{"formula": "Cs3As (cesium arsenide)", "sg": "Fm-3m", "case": "under 2 GPa pressure", "xc": "LDA", "lowest zone-center optical phonon frequency (negative if imaginary) [cm-1]": 71.95, "optical birefringence (extraordinary minus ordinary)": 0.000}
{"formula": "TiCu", "sg": "P-6m2", "xc": "PBE", "lowest zone-center optical phonon frequency (negative if imaginary) [cm-1]": 115.2}
{"formula": "LaAu", "sg": "Cmcm", "case": "under 0.5 GPa pressure", "xc": "SevenNet-l3i5 (machine-learned potential)", "lowest zone-center optical phonon frequency (negative if imaginary) [cm-1]": 39.63}
{"formula": "Na2InAlCl6", "sg": "P4/mmm", "xc": "PET-MAD-S 1.6 (machine-learned potential)", "lowest zone-center optical phonon frequency (negative if imaginary) [cm-1]": -129.6}